First-principles data

* Ba2Mn(OH)6 in P2_1/c: r2SCAN+U bulk over shear modulus 2.18, longitudinal sound speed 4.06 km/s, transverse sound speed 2.16 km/s, mean sound speed 2.42 km/s, Debye temperature 324 K, minimum lattice thermal conductivity 0.94 W/(m K)
* intermetallic La5CoAl2 in Pbam: r2SCAN volume 29.9 Å³ per atom
* SrScInBr6 in P-31c: r2SCAN+rVV10 field gradient Vzz (Br) 11.8 ×10²¹ V/m², field gradient's asymmetry (Br) 0.80, quadrupole coupling size (Br) 88.1 MHz, highest NQR line (Br) 48.5 MHz
* AgNi3(HPO4)2(PO4) in C2/c: r2SCAN+U shifted to the HSE06 gap onset of direct absorption at 1 per μm 4.78 eV, theoretical onset above band gap 0.07 eV, onset of direct absorption at 10 per μm 6.15 eV, direct absorption at 589 nm 0.00 per μm, efficiency of an ideal solar cell 0.5 μm thick by direct absorption 0.0 %
* intermetallic ZrRh2Pd in P4/mmm: r2SCAN nearest neighbours (Rh–Pd) 2.78 Å, nearest neighbours (Zr–Rh) 2.78 Å
* lanthanum platinum antimonide (LaPtSb) in P6_3/mmc: r2SCAN+rVV10 mean interband ε2 from 800 to 2500 nm 20
* Cu4MnCl6F in F-43m: r2SCAN+U reflectance (450 nm) 10 %, reflectance (550 nm) 9 %, reflectance (633 nm) 8 %, reflectance (650 nm) 7 %
* RaMn(AsO4)2 in C2/m: r2SCAN+U mean Bader basin volume (Ra) 28.9 Å³, mean Bader basin volume (Mn) 6.5 Å³, mean Bader basin volume (As) 7.9 Å³, mean Bader basin volume (O) 15.0 Å³